{"compound": "amorphous oxide with a metal composition of In:Ga:Zn = 3:1:2", "system": "O atom (of a hydroxyl; neighbours Zn at 2.01 Å (which has 5 O), Zn at 2.04 Å (4 O), Zn at 2.08 Å (5 O); H at 1.007 Å; 1.01 Å from the defect) at interstitial H (charge +1; as a hydroxyl; nearest metals Zn at 2.3 Å, Zn at 2.3 Å, Zn at 2.5 Å, In at 2.6 Å and In at 2.7 Å)", "method": "LAK on r2SCAN geometries", "remark": "such values missed their lab check; a learned potential made the glass", "C_Q (e²qQ/h) of ¹⁷O [MHz]": -3.91, "electric-field-gradient (EFG) asymmetry η": 0.73}
{"compound": "amorphous In-Zn-O with In:Zn = 1:1", "system": "O atom (bonded to 1 In and 4 Zn; 3.81 Å from the defect) at an O vacancy holding two H (charge +2; as one H on metal and a hydroxyl; the missing O was bonded to 3 In and 1 Zn; nearest metals Zn at 1.9 Å, In at 2.2 Å, In at 2.2 Å, In at 2.7 Å and Zn at 3.3 Å)", "method": "LAK on r2SCAN geometries", "remark": "such values missed their lab check; a learned potential made the glass; the structure isn't a minimum in HSE06", "C_Q (e²qQ/h) of ¹⁷O [MHz]": 2.06}
{"compound": "amorphous In-Ga-Zn oxide (In:Ga:Zn = 1:3:2)", "system": "O atom (bonded to 1 In, 1 Ga and 1 Zn; 2.95 Å from the defect) at an O vacancy (charge 0; the missing O was bonded to 2 In and 1 Ga; nearest metals In at 1.6 Å, Ga at 1.9 Å, In at 2.0 Å, Ga at 3.2 Å and Ga at 3.2 Å)", "method": "DFT-r2SCAN", "remark": "such values missed their lab check; a learned potential made the glass", "C_Q (e²qQ/h) of ¹⁷O [MHz]": 4.57, "electric-field-gradient (EFG) asymmetry η": 0.64}
{"compound": "amorphous In-Ga-O with In:Ga = 1:5", "system": "O atom (bonded to 3 Ga; 3.33 Å from the defect) at interstitial H (charge +1; as a hydroxyl; nearest metals Ga at 2.3 Å, Ga at 2.4 Å, Ga at 2.5 Å, Ga at 2.8 Å and Ga at 3.4 Å)", "method": "HSE06 on r2SCAN geometries", "remark": "such values missed their lab check; a learned potential made the glass; includes a lasting rearrangement of the glass", "C_Q (e²qQ/h) of ¹⁷O [MHz]": 5.45}
{"compound": "amorphous InGaZnO4", "system": "O atom (bonded to 2 Ga and 1 Zn; 3.16 Å from the defect) at an O vacancy holding two H (charge 0; as two H on metals; the missing O was bonded to 1 Ga and 2 Zn; nearest metals Zn at 1.5 Å, Zn at 2.7 Å, Zn at 2.8 Å, Zn at 3.5 Å and Ga at 3.5 Å)", "method": "LAK on r2SCAN geometries", "remark": "such values missed their lab check; a learned potential made the glass; the structure isn't a minimum in HSE06; includes a lasting rearrangement of the glass", "C_Q (e²qQ/h) of ¹⁷O [MHz]": 4.41}
{"compound": "amorphous Ga-Zn oxide (Ga:Zn = 1:2)", "system": "O atom (of a hydroxyl; neighbours Ga at 1.92 Å (which has 4 O), Zn at 1.98 Å (4 O); H at 0.969 Å; 0.97 Å from the defect) at interstitial H (charge -1; as a hydroxyl; nearest metals Ga at 2.3 Å, Zn at 2.4 Å, Ga at 2.7 Å, Ga at 2.8 Å and Zn at 2.9 Å)", "method": "DFT-r2SCAN", "remark": "such values missed their lab check; a learned potential made the glass; metals trap two of the electrons, and in HSE06 such forms are almost never as stable as charge +1", "C_Q (e²qQ/h) of ¹⁷O [MHz]": -6.44, "electric-field-gradient (EFG) asymmetry η": 0.61}
{"compound": "amorphous oxide with a metal composition of In:Ga:Zn = 1:1:2", "system": "O atom (bonded to 1 In, 1 Ga and 1 Zn; to 2 In, 1 Ga and 1 Zn without the defect; 2.43 Å from the defect) at an O vacancy holding one H (charge -1; as H on metal; the missing O was bonded to 1 In, 1 Ga and 2 Zn; nearest metals In at 1.7 Å, In at 2.1 Å, Zn at 2.2 Å, Ga at 2.7 Å and Zn at 3.2 Å)", "method": "HSE06 on r2SCAN geometries", "remark": "such values missed their lab check; a learned potential made the glass; metals trap two of the electrons, and in HSE06 such forms are almost never as stable as charge +1; includes a lasting rearrangement of the glass", "C_Q (e²qQ/h) of ¹⁷O [MHz]": 4.58}
{"compound": "amorphous oxide with a metal composition of In:Ga:Zn = 1:3:6", "system": "O atom (bonded to 2 Ga and 1 Zn; 3.32 Å from the defect) at an O vacancy holding two H (charge +2; as one H on metal and a hydroxyl; the missing O was bonded to 1 Ga and 3 Zn; nearest metals Ga at 1.7 Å, Zn at 2.0 Å, Zn at 2.1 Å, Zn at 2.4 Å and Ga at 3.3 Å)", "method": "LAK on r2SCAN geometries", "remark": "such values missed their lab check; a learned potential made the glass; includes a lasting rearrangement of the glass", "C_Q (e²qQ/h) of ¹⁷O [MHz]": 5.20}
{"compound": "amorphous In-Ga-Zn oxide (In:Ga:Zn = 10:1:1)", "system": "O atom (bonded to 4 In; to 3 In without the defect; 2.70 Å from the defect) at interstitial H (charge -1; as H on metal; nearest metals In at 1.8 Å, In at 2.7 Å, In at 2.7 Å, In at 3.1 Å and In at 3.1 Å)", "method": "LAK on r2SCAN geometries", "remark": "such values missed their lab check; a learned potential made the glass; usually not the lowest form at this charge", "C_Q (e²qQ/h) of ¹⁷O [MHz]": -3.06}
{"compound": "amorphous In-Ga-Zn oxide (In:Ga:Zn = 2:1:1)", "system": "O atom (bonded to 2 In, 1 Ga and 1 Zn; to 2 In and 1 Ga without the defect; 3.19 Å from the defect) at interstitial H (charge -1; as a hydroxyl; nearest metals In at 2.4 Å, In at 2.6 Å, Zn at 2.6 Å, In at 2.6 Å and In at 3.3 Å)", "method": "DFT-r2SCAN", "remark": "such values missed their lab check; a learned potential made the glass; it may ionize in a larger cell; metals trap two of the electrons, and in HSE06 such forms are almost never as stable as charge +1", "C_Q (e²qQ/h) of ¹⁷O [MHz]": 3.51, "electric-field-gradient (EFG) asymmetry η": 0.62}
{"compound": "amorphous In-Ga-O with In:Ga = 3:1", "system": "O atom (bonded to 1 In and 2 Ga; 3.83 Å from the defect) at an O vacancy holding two H (charge +2; as one H on metal and a hydroxyl; the missing O was bonded to 3 In; nearest metals In at 1.8 Å, In at 2.2 Å, In at 2.3 Å, In at 3.7 Å and In at 3.7 Å)", "method": "DFT-r2SCAN", "remark": "such values missed their lab check; a learned potential made the glass", "C_Q (e²qQ/h) of ¹⁷O [MHz]": 5.79, "electric-field-gradient (EFG) asymmetry η": 0.18}
{"compound": "amorphous In-Ga-O with In:Ga = 2:1", "system": "O atom (bonded to 2 In and 1 Ga; 2.82 Å from the defect) at an O vacancy (charge +2; the missing O was bonded to 2 In and 2 Ga; nearest metals Ga at 2.2 Å, In at 2.6 Å, In at 2.7 Å, Ga at 2.7 Å and Ga at 3.4 Å)", "method": "LAK on r2SCAN geometries", "remark": "such values missed their lab check; a learned potential made the glass; the sign means little, as η is near 1", "C_Q (e²qQ/h) of ¹⁷O [MHz]": 3.38}
{"compound": "amorphous In2O3", "system": "O atom (bonded to 4 In; 3.12 Å from the defect) at an O vacancy holding two H (charge 0; as two H on metals; the missing O was bonded to 4 In; nearest metals In at 2.1 Å, In at 2.4 Å, In at 2.7 Å, In at 2.8 Å and In at 3.5 Å)", "method": "DFT-r2SCAN", "remark": "such values missed their lab check; a learned potential made the glass; includes a lasting rearrangement of the glass", "C_Q (e²qQ/h) of ¹⁷O [MHz]": 2.00, "electric-field-gradient (EFG) asymmetry η": 0.87}
{"compound": "amorphous oxide with a metal composition of In:Ga:Zn = 3:1:1", "system": "O atom (bonded to 2 In and 1 Zn at 1.91 to 2.11 Å), defect-free quenched configuration #1", "method": "DFT-r2SCAN", "remark": "such values missed their lab check; a learned potential made the glass", "C_Q (e²qQ/h) of ¹⁷O [MHz]": 5.00, "electric-field-gradient (EFG) asymmetry η": 0.47}
{"compound": "amorphous oxide with a metal composition of In:Ga:Zn = 5:1:3", "system": "O atom (bonded to 2 In and 2 Zn at 1.92 to 2.31 Å), defect-free quenched configuration #3", "method": "LAK on r2SCAN geometries", "remark": "such values missed their lab check; a learned potential made the glass; the sign means little, as η is near 1", "C_Q (e²qQ/h) of ¹⁷O [MHz]": -2.83}
{"compound": "amorphous oxide with a metal composition of In:Ga:Zn = 4:2:3", "system": "O atom (bonded to 1 In, 1 Ga and 1 Zn; to 1 In, 1 Ga and 2 Zn without the defect; 1.51 Å from the defect) at interstitial H (charge +1; as a hydroxyl; nearest metals Zn at 2.3 Å, In at 2.4 Å, Ga at 2.5 Å, Zn at 2.7 Å and In at 3.0 Å)", "method": "HSE06 on r2SCAN geometries", "remark": "such values missed their lab check; a learned potential made the glass; includes a lasting rearrangement of the glass; the sign means little, as η is near 1", "C_Q (e²qQ/h) of ¹⁷O [MHz]": 3.11}
{"compound": "amorphous oxide with a metal composition of In:Ga:Zn = 2:1:2", "system": "O atom (bonded to 2 In, 1 Ga and 1 Zn; to 3 In and 1 Zn without the defect; 2.96 Å from the defect) at interstitial H (charge -1; as a hydroxyl; nearest metals Zn at 2.4 Å, Ga at 2.5 Å, Ga at 2.6 Å, In at 2.8 Å and Ga at 2.8 Å)", "method": "HSE06 on r2SCAN geometries", "remark": "such values missed their lab check; a learned potential made the glass; the structure isn't a minimum in HSE06; it may ionize in a larger cell; metals trap two of the electrons, and in HSE06 such forms are almost never as stable as charge +1; includes a lasting rearrangement of the glass", "C_Q (e²qQ/h) of ¹⁷O [MHz]": 2.66}
{"compound": "amorphous In-Zn oxide (In:Zn = 1:3)", "system": "O atom (bonded to 4 Zn at 1.98 to 2.02 Å), defect-free, quenched sample 1", "method": "DFT-r2SCAN", "remark": "such values missed their lab check; a learned potential made the glass", "C_Q (e²qQ/h) of ¹⁷O [MHz]": -2.33, "electric-field-gradient (EFG) asymmetry η": 0.62}
{"compound": "amorphous oxide with a metal composition of In:Ga:Zn = 2:2:1", "system": "O atom (bonded to 3 In and 1 Ga at 1.85 to 2.44 Å), defect-free quenched configuration #7", "method": "r2SCAN with semicore states", "remark": "such values missed their lab check; a learned potential made the glass", "C_Q (e²qQ/h) of ¹⁷O [MHz]": 2.48}
{"compound": "amorphous In-Ga-O with In:Ga = 1:1", "system": "O atom (bonded to 2 In and 1 Ga; 3.49 Å from the defect) at interstitial H (charge -1; as a hydroxyl; nearest metals Ga at 2.4 Å, Ga at 2.4 Å, Ga at 2.6 Å, In at 2.9 Å and In at 3.1 Å)", "method": "LAK on r2SCAN geometries", "remark": "such values missed their lab check; a learned potential made the glass; it may ionize in a larger cell; metals trap two of the electrons, and in HSE06 such forms are almost never as stable as charge +1; includes a lasting rearrangement of the glass", "C_Q (e²qQ/h) of ¹⁷O [MHz]": 5.14}
{"compound": "amorphous In-Zn-O with In:Zn = 2:1", "system": "O atom (bonded to 3 In and 1 Zn at 1.98 to 2.47 Å), defect-free quenched configuration #2", "method": "r2SCAN with semicore states", "remark": "such values missed their lab check; a learned potential made the glass", "C_Q (e²qQ/h) of ¹⁷O [MHz]": 1.09}
{"compound": "amorphous oxide with a metal composition of In:Ga:Zn = 3:2:1", "system": "O atom (bonded to 1 In, 1 Ga and 2 Zn at 1.85 to 2.39 Å), defect-free quenched configuration #1", "method": "DFT-r2SCAN", "remark": "such values missed their lab check; a learned potential made the glass", "C_Q (e²qQ/h) of ¹⁷O [MHz]": -2.58, "electric-field-gradient (EFG) asymmetry η": 0.42}
{"compound": "amorphous oxide with a metal composition of In:Ga:Zn = 2:1:3", "system": "O atom (bonded to 2 In and 2 Zn at 1.97 to 2.23 Å), defect-free quenched configuration #2", "method": "DFT-r2SCAN", "remark": "such values missed their lab check; a learned potential made the glass", "C_Q (e²qQ/h) of ¹⁷O [MHz]": 5.68, "electric-field-gradient (EFG) asymmetry η": 0.19}
{"compound": "amorphous Ga-Zn oxide (Ga:Zn = 5:1)", "system": "O atom (bonded to 2 Ga and 1 Zn; to 3 Ga and 1 Zn without the defect; 2.08 Å from the defect) at an O vacancy holding two H (charge +2; as one H on metal and a hydroxyl; the missing O was bonded to 3 Ga; nearest metals Ga at 1.8 Å, Ga at 1.9 Å, Ga at 2.2 Å, Ga at 3.4 Å and Ga at 3.7 Å)", "method": "DFT-r2SCAN", "remark": "such values missed their lab check; a learned potential made the glass", "C_Q (e²qQ/h) of ¹⁷O [MHz]": 6.20, "electric-field-gradient (EFG) asymmetry η": 0.54}